{"compound": "gamma-Ni2Zn11", "method": "r2SCAN+rVV10//rev-vdW-DF2", "remark": "not checked against measurements", "harmonic formation enthalpy at 298 K [eV atom⁻¹]": -0.171}
{"compound": "copper nitride", "space_group": "Pm-3m, #221", "method": "RPBE//rev-vdW-DF2", "remark": "not checked against measurements", "heat of formation at 298 K from solid copper and N2 gas at 1 bar, with harmonic phonons [eV atom⁻¹]": 0.343}
{"compound": "pyrite-type platinum diphosphide", "space_group": "Pa-3, #205", "method": "RPBE//rev-vdW-DF2", "remark": "not checked against measurements", "harmonic formation enthalpy at 298 K relative to solid Pt and black P [eV atom⁻¹]": -0.691}
{"compound": "Ta3Si", "space_group": "P42/n", "method": "rev-vdW-DF2", "harmonic formation enthalpy at 298 K [eV atom⁻¹]": -0.412}